At the LAK on r2SCAN geometries level, an O atom (bonded to 4 In; 2.67 Å from the defect) at interstitial H (charge -1; as H on metal; nearest metals In at 1.9 Å, In at 1.9 Å, In at 2.7 Å, In at 2.7 Å and In at 3.4 Å) in In2O3 in the amorphous state (remark: such values missed their lab check; a learned potential made the glass; usually not the lowest form at this charge; includes a lasting rearrangement of the glass) shows a ¹⁷O quadrupolar coupling constant C_Q of 3.43 MHz.
According to LAK on r2SCAN geometries, an O atom (bonded to 2 In and 1 Ga at 1.88 to 2.24 Å) in InGaZnO4 quenched into the amorphous state at 270 K ps⁻¹ (sample 1, generated by quenching, no defect introduced) (remark: such values missed their lab check; a learned potential made the glass; the sign means little, as η is near 1) has a ¹⁷O quadrupolar coupling constant C_Q of -2.67 MHz.
At the r2SCAN level, an O atom (bonded to 1 In and 2 Zn at 1.90 to 1.99 Å) in amorphous In-Ga-Zn-O (In:Ga:Zn = 3:1:2) (sample 7, generated by quenching, no defect introduced) (remark: such values missed their lab check; a learned potential made the glass) shows a ¹⁷O quadrupolar coupling constant C_Q of 3.71 MHz and an asymmetry η_Q of the quadrupole coupling tensor of 0.64.
At the r2SCAN level, an O atom (bonded to 1 In, 2 Ga and 1 Zn at 1.89 to 2.17 Å) in amorphous In-Ga-Zn-O (In:Ga:Zn = 1:1:4) (sample 3, generated by quenching, no defect introduced) (remark: such values missed their lab check; a learned potential made the glass) shows a ¹⁷O quadrupolar coupling constant C_Q of 1.26 MHz and an asymmetry η_Q of the quadrupole coupling tensor of 0.83.
At the LAK on r2SCAN geometries level, an O atom (bonded to 3 In; 3.31 Å from the defect) at an O vacancy (charge +2; the missing O was bonded to 4 In; nearest metals In at 2.2 Å, In at 2.5 Å, In at 2.6 Å, In at 2.6 Å and In at 3.7 Å) in amorphous In-Ga-Zn-O (In:Ga:Zn = 10:1:1) (remark: such values missed their lab check; a learned potential made the glass) shows a ¹⁷O quadrupolar coupling constant C_Q of 4.98 MHz.
According to r2SCAN, an O atom (bonded to 1 In, 1 Ga and 1 Zn; 3.21 Å from the defect) at an O vacancy holding one H (charge -1; as H on metal; the missing O was bonded to 1 In, 1 Ga and 1 Zn; nearest metals Ga at 1.9 Å, Zn at 1.9 Å, In at 2.2 Å, In at 3.5 Å and Ga at 3.5 Å) in amorphous In-Ga-Zn-O (In:Ga:Zn = 2:1:2) (remark: such values missed their lab check; a learned potential made the glass; it may ionize in a larger cell; metals trap two of the electrons, and in HSE06 such forms are almost never as stable as charge +1) has a ¹⁷O quadrupolar coupling constant C_Q of 4.12 MHz and an asymmetry η_Q of the quadrupole coupling tensor of 0.77.
At the r2SCAN level, an O atom (bonded to 2 In and 2 Zn; 3.79 Å from the defect) at interstitial H (charge -1; as a hydroxyl; nearest metals In at 2.5 Å, In at 2.6 Å, In at 2.6 Å, Ga at 2.9 Å and In at 3.0 Å) in amorphous In-Ga-Zn oxide (In:Ga:Zn = 1:2:1) (remark: such values missed their lab check; a learned potential made the glass; it may ionize in a larger cell; metals trap two of the electrons, and in HSE06 such forms are almost never as stable as charge +1; includes a lasting rearrangement of the glass) shows a ¹⁷O quadrupolar coupling constant C_Q of -2.18 MHz and an asymmetry η_Q of the quadrupole coupling tensor of 0.70.
According to r2SCAN, an O atom (bonded to 3 In and 1 Zn; to 2 In, 1 Ga and 1 Zn without the defect; 2.66 Å from the defect) at interstitial H (charge -1; as H on metal; nearest metals In at 1.8 Å, Zn at 1.9 Å, Zn at 1.9 Å, Zn at 2.3 Å and Ga at 3.2 Å) in amorphous In-Ga-Zn-O (In:Ga:Zn = 2:1:1) (remark: such values missed their lab check; a learned potential made the glass; usually not the lowest form at this charge; the sign means little, as η is near 1) has a ¹⁷O quadrupolar coupling constant C_Q of -3.62 MHz and an asymmetry η_Q of the quadrupole coupling tensor of 0.99.